When In4PAsSb2 (space group Pmm2) (-0.5% biaxial strain in the (001) plane) is calculated with LDA, the theoretical band-gap energy is 0.00 eV.

When BaS<sub>2</sub> (space group I4/mmm) is calculated with r2SCAN+D3(BJ), the harmonic average of the effective mass of holes over crystal directions is 0.984 m_e.